PBE run on ordered CaSe0.5S0.5 [P4/mmm, tetragonal] finished: harmonic mean of the directional hole effective masses = 0.430 m_0